First-principles data

According to DFT (PBEsol), CNTi3V in No. 44 has a frequency of the lowest Γ-point optical mode (negative values denote imaginary frequencies) of 209.4 cm-1.

According to PET-OMat-S (machine-learned potential), Ir4Nb in No. 87 (remark: without LO-TO splitting) has a maximum zone-center phonon frequency (no LO-TO splitting) of 191 cm-1.

According to HSE03, Ca3AlO in Pm-3m has a theoretical band gap of 0.00 eV.

According to DFT (r2SCAN), CaLaLiS3 in C2/m has a V/N of 23.5 Å³/atom.

According to SevenNet-l3i5 (machine-learned potential), SSeTlY in No. 187 has a V/N of 28.1 Å³/atom.

At the PBEsol+DMFT level, LaNi2ScSn2 in No. 164 shows a largest persistent d-electron local moment in the paramagnet of 0.050 μB, a largest instantaneous d-shell moment m_inst of 0.989 μB and a quasiparticle mass enhancement 1/Z of 1.193.

According to vdW-DF-C09, NiAs-type MgSe in No. 194 (+3% biaxial strain in the (0001) plane) has a V/N of 21.7 Å³/atom.

At the DFT (PBEsol) level, antiperovskite HgMn3N (remark: not the ground state) shows a theoretical band gap of 0.00 eV.

At the DFT (LDA) level, Ba2SSe in No. 166 shows a theoretical band gap of 1.82 eV.

At the DFT (PBEsol) level, LaTlO3 in P63/mmc shows an elastic stiffness coefficient c33 of 143.9 GPa, an elastic stiffness coefficient c44 of 46.35 GPa, a ν (Hill average) of 0.350, a speed of sound (longitudinal, polycrystalline) of 4.745 km s⁻¹, a transverse elastic wave velocity in the polycrystal of 2.278 km s⁻¹ and a Debye temperature from elastic constants of 300.9 K.

According to hybrid DFT (HSE06), O6RuSrTe in No. 149 (-0.8% uniaxial strain along [0001]) has a maximum spin magnetic moment on a single atom of 1.338 μB, an E_strained − E_unstrained of 0.269 meV/atom and a tension-positive uniaxial stress of -0.759 GPa.

According to DFT (r2SCAN), InMgNO in No. 26 (remark: doubtful) has a directionally averaged hole effective mass (harmonic mean) of 1.547 mₑ.

At the hybrid DFT (HSE06) level, Ta3MnRh4 in I4/mmm shows a theoretical band gap of 0.00 eV.

According to hybrid DFT (HSE06), PbSiSnSr2 in No. 6 has a theoretical band gap of 0.00 eV.

Experimentally, ZnS0.5Te0.5 (alloy) has a band gap of 2.36 eV. According to PBE0-1/3, Zn2STe in P3m1 has a theoretical band gap of 2.50 eV.

According to PET-OMat-S (machine-learned potential), Ge3Ta2 in No. 139 (remark: without LO-TO splitting) has a maximum zone-center phonon frequency (no LO-TO splitting) of 203 cm-1.

According to SCAN+rVV10, GaInO8V2 in No. 12 (remark: doubtful) has an electron effective mass m* of 2.79 mₑ.

According to DFT (PBEsol), LaSr in No. 129 has a bulk modulus B_0 of 19 GPa.

According to DFT (LDA), AsGaIn4Sb4 in No. 160 (at 3 GPa) has a theoretical band gap of 0.00 eV.

When NTi (fcc, Fm-3m) is measured, the resistivity is 21.7 μΩ cm (293 K). According to DFT (r2SCAN), NTi in No. 194 (started as NiAs type) has an ab-plane electron-phonon resistivity at 300 K of 28.61 micro-ohm cm, a ρ_ph(300 K) along c of 9.547 micro-ohm cm, an electron-phonon coupling constant λ of 0.350 and an electron mean free path λ (300 K) of 6.907 nm.

At the DFT (PBEsol) level, Ge5SSeTe3 in No. 8 (+1% biaxial strain in the (001) plane) shows a V/N of 24.3 Å³/atom.

At the SOGGA level, Ba2BrSb in No. 123 shows an elastic stiffness coefficient c33 of 92.13 GPa, an elastic stiffness coefficient c44 of 9.07 GPa, a ν (Hill average) of 0.264, a speed of sound (longitudinal, polycrystalline) of 3.148 km s⁻¹, a transverse elastic wave velocity in the polycrystal of 1.782 km s⁻¹ and a Debye temperature from elastic constants of 173.6 K.

At the DFT (r2SCAN) level, Al3CoSc3Si2 in No. 189 shows a V/N of 16.4 Å³/atom.

At the SG4 level, CaP2PdRh in No. 119 (on the lattice of CaPdNiP2) shows a density of states N(E) averaged over approximately E_F ± 0.2 eV of 0.470 states/eV per atom.

At the DFT (r2SCAN) level, LiLu2NbO6 in No. 146 (on the lattice of LiLa2NbO6) shows a theoretical direct band gap of 3.652 eV.

At the PET-OMat-S (machine-learned potential) level, AcAg2BS4 in I222 (-1.2% uniaxial strain along [100]) shows a frequency of the lowest Γ-point optical mode (negative values denote imaginary frequencies) of 23.58 cm-1.

At the PET-OMat-S (machine-learned potential) level, AsB5N2P2 in No. 119 (at 2.5 GPa) (remark: without LO-TO splitting) shows a maximum zone-center phonon frequency (no LO-TO splitting) of 920 cm-1.

At the DFT (PBEsol) level, AgAlMg2S4 in No. 121 shows a theoretical direct band gap of 2.456 eV.

Experiment gives unstrained N4Si3 (P63/m) a static permittivity of 7.9 (ceramic, hot-pressed, at 10 GHz). According to DFT (PBEsol), beta-N4Si3 (+2.25% shear strain between [0001] and [1-100]) has a static ε_r of 8.3.

According to DFT (LDA), Ba2CuMoN in No. 123 (remark: doubtful: it includes the strain energy of another functional's geometry) has a heat of formation of 0.00 eV atom⁻¹.

At the DFT (r2SCAN) level, AgAlSe2 in No. 156 (+1% uniaxial strain along [1-100]) shows a frequency of the lowest Γ-point optical mode (negative values denote imaginary frequencies) of 39.95 cm-1.

At the DFT (r2SCAN) level, GdTeSe2O in P4/nmm (remark: without LO-TO splitting) shows a maximum zone-center phonon frequency (no LO-TO splitting) of 456 cm-1.